First-principles data

Task: estimate the PBEsol result for substitutional Si on the Al site (next to 8 Al and 4 Mg) in MgAl$_3$ (Cmmm, orthorhombic) (1 out of 24).
Answer: density of electronic states g(E) within roughly 0.4 eV on either side of the Fermi level 0.353 states/eV per atom

Task: estimate the r²SCAN result for Nb$_3$W$_3$C$_5$ (Cm, monoclinic).
Answer: density of electronic states g(E) within roughly 0.4 eV on either side of the Fermi level 0.381 states/eV per atom

Q: What does PBE+D3 give for substitutional P on the Se site in beta-AuSe (C2/m, monoclinic) (1 out of 18)?
A: The density of electronic states g(E) within roughly 0.4 eV on either side of the Fermi level is 0.228 states/eV per atom.

Task: estimate the PBEsol+D3(BJ) result for BaSrBi$_3$Sb$_3$ (P$\bar{4}$m2, tetragonal).
Answer: density of electronic states g(E) within roughly 0.4 eV on either side of the Fermi level 0.574 states/eV per atom

Q: What does PBEsol give for hcp Ir (P6$_3$/mmc, hexagonal)?
A: The density of electronic states g(E) within roughly 0.4 eV on either side of the Fermi level is 1.145 states/eV per atom.

Q: What does PBE+D3(BJ) give for Li2AuGe (F-43m) (remark: doubtful: the k-mesh, or the interpolation on it, may be too coarse)?
A: The density of electronic states g(E) within roughly 0.4 eV on either side of the Fermi level is 0.239 states/eV per atom.

Task: estimate the PBE result for a neutral O interstitial in Ru (Fm-3m) (27-atom cell).
Answer: density of electronic states g(E) within roughly 0.4 eV on either side of the Fermi level 1.022 states/eV per atom

Task: estimate the r²SCAN+rVV10 result for a neutral Pt-site vacancy in PtNiAl$_3$ (Cm, monoclinic) (-0.5% biaxial strain in the (11$\bar{2}$0) plane, 30-atom supercell).
Answer: density of electronic states g(E) within roughly 0.4 eV on either side of the Fermi level 0.255 states/eV per atom

Task: estimate the GFN1-xTB (tight binding) result for a neutral Si vacancy (site 3 of 4) in SnSi4Ge5 (Cm) (30-atom cell).
Answer: density of electronic states g(E) within roughly 0.4 eV on either side of the Fermi level 0.352 states/eV per atom

Q: What does PBEsol give for TaNbC (P3m1, trigonal)?
A: The density of electronic states g(E) within roughly 0.4 eV on either side of the Fermi level is 0.373 states/eV per atom.

Q: What does PBEsol give for a two-dimensional (2D) nanosheet of Zr$_2$V$_2$S$_3$Se$_5$?
A: The density of electronic states g(E) within roughly 0.4 eV on either side of the Fermi level is 0.450 states/eV per atom, the spin polarization ratio near the Fermi energy is 31.60 % and the highest spin moment of any atom is 0.907 μ_B.

Task: estimate the PBE+D3(BJ) result for SrCu$_2$O$_3$ (Pmmn, orthorhombic).
Answer: density of electronic states g(E) within roughly 0.4 eV on either side of the Fermi level 0.312 states/eV per atom